First-principles data

According to DFT-PBEsol, IrCo3 [Cmmm] (+1.5% biaxial strain in the (001) plane) has a net magnetic moment of 1.26 μB per atom.
According to DFT-PBE, Co3Au3Sn2 [R-3m] (remark: doubtful: it relaxed to a cell whose proportions differ from the given one's by over 8%) has a net magnetic moment of 0.46 μB per atom.
According to PBEsol0, tantalum titanium vanadium oxide (TaTiV$_2$O$_8$) [Cm, no. 8] (-3% biaxial strain in the (001) plane) has a net magnetic moment of 0.25 μB per atom.
According to WC, MgMn4O8 [R-3m] has a net magnetic moment of 0.77 μB per atom.